| Formula | Case | Method | Remark | Normal stress at 13.5% strain [GPa] | Normal stress at 15% strain [GPa] |
|---|---|---|---|---|---|
| the Σ17 (410)[001] symmetric tilt grain boundary in fcc Cu | pulled along its normal at 0 K with the lateral lattice held, 54-site bicrystal 3.6 Å across at its narrowest with boundaries 12 Å apart, 450 eV cutoff, strain counted from the clean bicrystal's length, tension positive | DFT-r2SCAN | not fully relaxed | 10.3 | 10.1 |